Simulation summary

- ScPdPtZn [F-43m]: r²SCAN (remark: elastically unstable) D_calc 10.8 g cm⁻³
- orthorhombic FeInF5 [Immm]: r2SCAN+U D_calc 4.17 g cm⁻³
- Sr2CuZn4Si3 [P-4m2]: r²SCAN D_calc 5.19 g cm⁻³
- monoclinic LaMg3Zn [P2_1/m]: r²SCAN D_calc 3.73 g cm⁻³
- SrCuPuS3 [Cmcm]: r²SCAN (remark: elastically unstable) D_calc 6.01 g cm⁻³
- orthorhombic V4CoPt5 [Pmmm]: r²SCAN D_calc 14.6 g cm⁻³
- monoclinic KCu2Mg2V3O12 [C2/c]: r²SCAN D_calc 3.80 g cm⁻³
- rhombohedral TiW(PO4)3 [R3c]: r2SCAN+U D_calc 3.71 g cm⁻³
- Mn3B7O13Cl [F-43c]: r2SCAN+U D_calc 3.50 g cm⁻³ [expt.: Mn3B7O13Cl (chambersite, orthorhombic, Pca21): density = 3.49 g/cm³]
- monoclinic Ca2YbRuO6 [P2_1/c]: r²SCAN D_calc 6.00 g cm⁻³
- La2Au3ZnSn4 [P-4m2]: r²SCAN D_calc 9.69 g cm⁻³
- InCrMo2O8 [P-3m1]: r2SCAN+U D_calc 4.04 g cm⁻³